Computed values

an N dangling bond (backed by two Si) near the interface of Si3N4 on the polar faces of GaN, 3.3 Å into the amorphous Si3N4 from interface 2, the N face, (000-1), of GaN against Si3N4, total charge 0, reaction: N-H → bare N + H on a nearby anion / r2SCAN meta-GGA (remark: one path at one site in one model; not checked against measurements) / energy of the transition state relative to the neutral passivated site alone: 2.01 eV / energy of the final state relative to the neutral passivated site alone: 1.57 eV